First-principles data

At the r2SCAN+rVV10 level, the reaction O-H* + Ru(EtCp)2 → O-Ru(EtCp)* + EtCpH (Ru(EtCp)2 = bis(ethylcyclopentadienyl)ruthenium) at a full inhibitor layer of bis(dimethylamino)dimethylsilane (bound by SiMe2(NMe2)2 + H* → SiC4H12N* + C2H7N; 2.0 per nm²), less one molecule per cell, on a-MoO3 with 4.1 OH/nm² (Mo native oxide model) (A = 1.46 nm² per cell) (remark: not checked against measurements; from a constrained structure, not a true saddle; one patch of a glass that a learned potential made; the adsorbed precursor is ionized, so this holds only at about one per cell) shows an activation barrier (from the adsorbed state) of 1.89 eV.